First-principles data

PET-OMAD-S (machine-learned potential) predicts that In4Al3Sb6As (space group R3m) has a bulk modulus of 47 GPa.